DFT results

| formula | symmetry | system | functional | remark | result |
|---|---|---|---|---|---|
| intermetallic MnFeGaBi | Pmn2₁ | (100) face, 4.1 Å slab | PBE | - | mean density of states in a window of roughly ±0.2 eV centred on EF 0.950 states/eV per atom; spin polarisation in the vicinity of the Fermi level -1.32 %; maximum spin magnetic moment on a single atom 3.420 μ_B |
| PdCoO₂ delafossite | - | (10-10) face, 4.1 Å slab | PBE | - | mean density of states in a window of roughly ±0.2 eV centred on EF 1.001 states/eV per atom |
| intermetallic CuZn | R-3m | (11-20) face, 5.3 Å slab | PBEsol | - | mean density of states in a window of roughly ±0.2 eV centred on EF 0.321 states/eV per atom |
| intermetallic Li₃ZnSn | R3m | (11-20) face, 6.8 Å slab | PBEsol | doubtful | mean density of states in a window of roughly ±0.2 eV centred on EF 0.263 states/eV per atom |
| VSnS₄ (vanadium tin sulfide) | P2/m | sheet, layer count 1 | PBE+D3(BJ) | - | mean density of states in a window of roughly ±0.2 eV centred on EF 0.434 states/eV per atom; spin polarisation in the vicinity of the Fermi level 67.94 %; maximum spin magnetic moment on a single atom 0.798 μ_B |
| NbSiC₂ | P3m1 | - | PBE | - | mean density of states in a window of roughly ±0.2 eV centred on EF 0.604 states/eV per atom; mean Fermi speed 2.932 10⁵ m/s |
| β-Co | - | (111) face, 10.0 Å slab | PBEsol | doubtful | mean density of states in a window of roughly ±0.2 eV centred on EF 2.353 states/eV per atom |
| PtNiGeSi | P4mm | (110) face, 7.0 Å slab | LDA | - | mean density of states in a window of roughly ±0.2 eV centred on EF 0.323 states/eV per atom |
| C16 Zr₂Rh | - | (101) face, 6.3 Å slab | PBEsol | - | mean density of states in a window of roughly ±0.2 eV centred on EF 1.404 states/eV per atom |
| Ba2TiNbS6 | P-3m1 | (10-10) surface, 17.5 Å film | PBE | - | mean density of states in a window of roughly ±0.2 eV centred on EF 0.107 states/eV per atom |
| Y3Si2I | P-3m1 | - | PBEsol | - | mean density of states in a window of roughly ±0.2 eV centred on EF 0.327 states/eV per atom; Hill shear modulus 26.64 GPa; Hill-averaged Young's modulus 67.93 GPa; elastic constant C11 84.66 GPa; elastic constant C12 39.81 GPa; elastic constant C13 32.03 GPa |
| Fe | Fm-3m | (001) surface, 8.5 Å film | PBEsol | doubtful | mean density of states in a window of roughly ±0.2 eV centred on EF 2.246 states/eV per atom |
| PdNiGeSi | P2₁/m | (001) face, 18.0 Å slab | PBE | - | mean density of states in a window of roughly ±0.2 eV centred on EF 0.362 states/eV per atom |
| Hf₃ZrN₄ (hafnium zirconium nitride) | C2/m | - | LDA | - | mean density of states in a window of roughly ±0.2 eV centred on EF 0.302 states/eV per atom |
| MoGeSi | Cmcm | (001) face, 11.6 Å slab | PBE | - | mean density of states in a window of roughly ±0.2 eV centred on EF 0.572 states/eV per atom |
| Hg | - | (101) film, around 12 angstroms thick, outermost mercury swapped out for cadmium | WC | - | mean density of states in a window of roughly ±0.2 eV centred on EF 0.313 states/eV per atom |